| Crystal | System | Theory | Remark | Result |
|---|---|---|---|---|
| a bilayer of MoSiGeN4 (N-Si-N-Mo-N-Ge-N from the bottom) on MoSiGeN4 (N-Ge-N-Mo-N-Si-N from the bottom) with its upper layer shifted 7/12 of the cell's long diagonal from AbBcBbA AcCbCcA stacking | sites lettered from the bottom, anions in capitals, AbBcBbA BaAcAaB is at 1/3 | r2SCAN+rVV10 | not checked against measurements | E − E(AbBcBbA BaAcAaB) 49.65 meV per unit cell; van der Waals gap (distance between facing atomic planes) 3.129 angstrom |
| bilayer of WSiGeN4 (N-Si-N-W-N-Ge-N from the bottom) midway between AbBcBbA BaAcAaB and AbBcBbA CbBaBbC stacking | bottom-up stacking notation, uppercase anions | optB86b-vdW | not checked against measurements | E − E(AbBcBbA BaAcAaB) 34.30 meV per unit cell; van der Waals gap (distance between facing atomic planes) 3.025 angstrom; potential step (top vacuum minus bottom vacuum) -1006.3 mV |